Calculated properties

amorphous ternary oxide containing gallium and zinc in a mole ratio of 5 to 1, O atom (bonded to 2 Ga and 2 Zn; 3.61 Å from the defect) at an O vacancy (charge +2; the missing O was bonded to 3 Ga; nearest metals Ga at 2.0 Å, Ga at 2.2 Å, Ga at 2.2 Å, Ga at 3.1 Å and Ga at 3.6 Å) by r2SCAN meta-GGA (remark: such values missed their lab check; a learned potential made the glass) => C_Q(¹⁷O) -2.65 MHz, EFG asymmetry parameter η 0.56
freestanding ZrO2 membrane with (-111) faces and 6 cation layers, derived from the monoclinic P21/c polymorph, 2 H2O adsorbed per face, 2 Y for Zr and 1 O vacancy per 44 Å² cell, dopants in the middle layers by one-shot HSE06 on r2SCAN+rVV10 orbitals and geometries (remark: not checked against measurements) => energy to dissolve bixbyite Y2O3 in the host and precipitate monoclinic ZrO2 0.686 eV per Y
hexagonal La2O3 in P-3m1, Si on La's site next to a vacancy of O, charge 0, spin 1/2, on the O site with 4 La at a mean 2.39 Å, about Cs symmetry, nucleus: Si with 3 O at 1.71 to 1.74 Å, part of the defect, 3.96 Å from the atom with the most spin by HSE06 hybrid DFT (remark: this charge is never the stable one) => atomic spin population (Voronoi partitioning) 0.019 electrons, atomic s spin population ρs (PAW sphere) 0.005 electrons, net p-electron spin within the atom's projector augmented-wave sphere 0.004 electrons
the reaction SiH4* + I* → SiH3* + HI* on Si-terminated hexagonal MoSi2(10-11) by rev-vdW-DF2 (remark: not checked against measurements; the surface itself rearranges) => ΔE of reaction with adsorbates at infinite separation 0.68 eV
tantalum carbide (TaC) in Fm-3m, antimony diffusion via vacancies, Ta-site substitutional–vacancy pair, vacancy also on the Ta site by PBEsol on r2SCAN geometries (remark: the same calculation in r2SCAN missed its lab check) => activation energy for diffusion with a frozen-in vacancy concentration 5.30 eV
the reaction Ir(C2H4)2(acac)* → Ir(C2H4)2* + acac* on Ir(211) precovered with 2.2 Si per nm², 1.82 nm² cell, acac: acetylacetonate by rev-vdW-DF2 (remark: this method missed its lab check on clean surfaces' barriers; an adsorbed state may be short-lived) => reaction barrier measured from the adsorbed reactant 0.55 eV
amorphous Ga-Zn oxide (Ga:Zn = 1:2), Ga atom (bonded to 4 O; to 5 O without the defect; 2.30 Å from the defect) at an O vacancy (charge +2; the missing O was bonded to 1 Ga and 3 Zn; nearest metals Zn at 2.1 Å, Ga at 2.3 Å, Zn at 2.5 Å, Zn at 2.7 Å and Zn at 2.9 Å) by HSE06 on r2SCAN geometries (remark: such values missed their lab check; a learned potential made the glass; includes a lasting rearrangement of the glass) => NQCC C_Q for Ga-71 28.3 MHz
gaseous SiCl3(acac), name: (acetylacetonato)trichlorosilane by binary-encounter-Bethe (BEB) theory on G0W0 levels//ωB97X-D3(BJ) (remark: not checked against measurements) => electron kinetic energy at the ionisation cross-section peak (E_peak) 74 eV
Pt(111)/wz-Al0.67Sc0.33N(0001)/Pt(111) heterostructure under short-circuit conditions, 8 cation planes thick, ordered alloy with zigzag chains of the rarer cation, fcc Pt strained to fit the film, abrupt single-domain model, with Ti in place of the metal of the electrode's first plane at its top interface by RPBE on r2SCAN+rVV10 geometries (remark: not checked against measurements; an electrode reconstructed) => change in mean electron barrier of both interfaces on polarization reversal (Pup − P_down) -0.16 eV, Eup − E_down per unit area 3.06 J/m²
cubic gallium arsenide, Be_Ga–V_As complex, charge -1, spin 1/2, about Cs symmetry, nucleus: Ga with 4 As at 2.45 to 2.46 Å, 4.14 Å from the atom with the most spin by PBEsol on HSE06 geometries (remark: this charge is never the stable one) => atomic spin population (Voronoi partitioning) 0.025 electrons
amorphous ternary oxide containing indium and gallium in a mole ratio of 1 to 2, Ga atom (bonded to 5 O; 2.74 Å from the defect) at interstitial H (charge -1; as a hydroxyl; nearest metals Ga at 2.4 Å, Ga at 2.5 Å, Ga at 2.7 Å, Ga at 2.8 Å and In at 3.2 Å) by r2SCAN meta-GGA (remark: such values missed their lab check; a learned potential made the glass; it may ionize in a larger cell; metals trap two of the electrons, and in HSE06 such forms are almost never as stable as charge +1) => NQCC C_Q for Ga-71 20.8 MHz, EFG asymmetry parameter η 0.18
the aqueous cleavage of the Si-O bond of Si(OH)3-OSi(OH)2F (a cluster model of SiO2) by H3PO4, 3 further explicit waters, etchant at 1 mol/L, associative path by LC-ωPBE-D3(BJ)/SMD//B3LYP-D4 (remark: this method missed its lab check; in ωB97M-V/SMD it lies below a neighboring minimum, so is no barrier from that side) => Gibbs free energy of the second transition state (H transfer) relative to the separated reactants at 25 °C 49.1 kJ/mol